Computed values

crystal; space group; functional; result
CsLiSeO3·2H2O; Cm; r2SCAN meta-GGA; "nearest neighbours (H–O) 0.99 Å; nearest neighbours (Se–O) 1.70 Å; nearest neighbours (Li–O) 1.92 Å; nearest neighbours (Cs–O) 3.11 Å"
hexagonal Sc3Rh3GeAs2; P-62m; r2SCAN meta-GGA; "nearest neighbours (Rh–Ge) 2.52 Å; nearest neighbours (Rh–As) 2.56 Å; nearest neighbours (Sc–As) 2.77 Å"
monoclinic YZrCu; C2/m; r2SCAN meta-GGA; "nearest neighbours (Zr–Cu) 2.79 Å; nearest neighbours (Y–Cu) 2.84 Å"
monoclinic AgCoSe2; P21/m; r2SCAN meta-GGA; "nearest neighbours (Co–Se) 2.37 Å; nearest neighbours (Ag–Se) 2.51 Å"
Fe2GaCl8; Cm; r2SCAN+U+rVV10; "nearest neighbours (Fe–Cl) 2.14 Å; nearest neighbours (Ga–Cl) 2.29 Å"
orthorhombic SrCu3Zn; Imma; r2SCAN meta-GGA; "nearest neighbours (Cu–Cu) 2.43 Å; nearest neighbours (Cu–Zn) 2.45 Å; nearest neighbours (Sr–Cu) 3.13 Å"
orthorhombic K2LiSrBr5; Cmc21; r2SCAN+rVV10; "nearest neighbours (Li–Br) 2.43 Å; nearest neighbours (Sr–Br) 2.97 Å; nearest neighbours (K–Br) 3.24 Å"
cubic Fr2UI6; Fm-3m; r2SCAN+U; "nearest neighbours (U–I) 3.02 Å; nearest neighbours (Fr–I) 4.29 Å"
triclinic C28H26N4O4; P-1; r2SCAN+rVV10; "nearest neighbours (H–O) 1.03 Å; nearest neighbours (C–H) 1.08 Å; nearest neighbours (C–O) 1.22 Å; nearest neighbours (C–N) 1.29 Å; nearest neighbours (C–C) 1.38 Å"
MgPdSn; Pnma; r2SCAN meta-GGA; "nearest neighbours (Pd–Sn) 2.65 Å; nearest neighbours (Mg–Pd) 2.77 Å"
hexagonal ordered Ba0.5Sr0.5S; P63/mmc; r2SCAN+rVV10; "nearest neighbours (Sr–S) 3.02 Å; nearest neighbours (Ba–S) 3.17 Å"
triclinic Ag2VO2(AsO4); P-1; r2SCAN meta-GGA; "nearest neighbours (V–O) 1.62 Å; nearest neighbours (As–O) 1.68 Å; nearest neighbours (Ag–O) 2.22 Å"
triclinic Tl2AsHSe4; P1; r2SCAN+rVV10; "nearest neighbours (H–Se) 1.48 Å; nearest neighbours (As–Se) 2.32 Å; nearest neighbours (Tl–Se) 3.11 Å"
orthorhombic SrIr2Ga3; Cmcm; r2SCAN meta-GGA; "nearest neighbours (Ir–Ga) 2.48 Å; nearest neighbours (Sr–Ga) 3.16 Å"
monoclinic Li2CuNiF6; P21/c; r2SCAN+U; "nearest neighbours (Cu–F) 1.89 Å; nearest neighbours (Li–F) 1.89 Å; nearest neighbours (Ni–F) 2.00 Å"
tetragonal Sc3Co2Zn; P4/mmm; r2SCAN meta-GGA; "nearest neighbours (Sc–Co) 2.70 Å; nearest neighbours (Sc–Zn) 2.90 Å"
orthorhombic V12AlGe3; Pmmm; r2SCAN meta-GGA; "nearest neighbours (V–V) 2.36 Å; nearest neighbours (V–Ge) 2.65 Å; nearest neighbours (V–Al) 2.66 Å"
rhombohedral LaNi4As2; R-3m; r2SCAN meta-GGA; "nearest neighbours (Ni–As) 2.33 Å; nearest neighbours (La–As) 3.08 Å"
trigonal HgInI; P3m1; r2SCAN+rVV10; "nearest neighbours (Hg–In) 3.04 Å; nearest neighbours (In–I) 3.32 Å"
hexagonal TbPt2Sn; P63/mmc; r2SCAN meta-GGA; "nearest neighbours (Pt–Sn) 2.74 Å; nearest neighbours (Tb–Pt) 3.00 Å"
AgTaO2F2; P21/m; r2SCAN meta-GGA; "nearest neighbours (Ta–O) 1.78 Å; nearest neighbours (Ta–F) 1.93 Å; nearest neighbours (Ag–O) 2.24 Å"
orthorhombic LiTl3F4; Pmn21; r2SCAN meta-GGA; "nearest neighbours (Li–F) 1.85 Å; nearest neighbours (Tl–F) 2.43 Å"
BaRhSn; P213; r2SCAN meta-GGA; "nearest neighbours (Rh–Sn) 2.57 Å; nearest neighbours (Ba–Rh) 3.12 Å"
triclinic K4NpO5; P-1; r2SCAN+U; "nearest neighbours (Np–O) 2.00 Å; nearest neighbours (K–O) 2.61 Å"
triclinic Ag2PbRhCl8; P-1; r2SCAN+rVV10; "nearest neighbours (Rh–Cl) 2.35 Å; nearest neighbours (Ag–Cl) 2.49 Å; nearest neighbours (Pb–Cl) 2.76 Å"
orthorhombic RbAuNpSe3; Cmcm; r2SCAN+rVV10; "nearest neighbours (Au–Se) 2.55 Å; nearest neighbours (Np–Se) 2.85 Å; nearest neighbours (Rb–Se) 3.43 Å"
monoclinic ordered Na1.5Li0.5ZrS3; C2/m; r2SCAN meta-GGA; "nearest neighbours (Zr–S) 2.57 Å; nearest neighbours (Li–S) 2.70 Å; nearest neighbours (Na–S) 2.78 Å"
rhombohedral Ga4Bi3As; R3m; r2SCAN+rVV10; "nearest neighbours (Ga–As) 2.45 Å; nearest neighbours (Ga–Bi) 2.69 Å"
orthorhombic MnNiP2; Pmn21; r2SCAN meta-GGA; "nearest neighbours (Mn–P) 2.26 Å; nearest neighbours (Ni–P) 2.27 Å"
orthorhombic Y3ONTe2; Pnma; r2SCAN meta-GGA; "nearest neighbours (Y–N) 2.13 Å; nearest neighbours (Y–O) 2.20 Å; nearest neighbours (Y–Te) 3.05 Å"
orthorhombic Au4SnSb3; Imm2; r2SCAN meta-GGA; "nearest neighbours (Au–Au) 2.78 Å; nearest neighbours (Au–Sb) 2.88 Å; nearest neighbours (Au–Sn) 2.89 Å"
monoclinic CrF3·2H2O; P21/c; r2SCAN+U+rVV10; "nearest neighbours (O–H) 0.99 Å; nearest neighbours (H–F) 1.60 Å; nearest neighbours (Cr–F) 1.89 Å"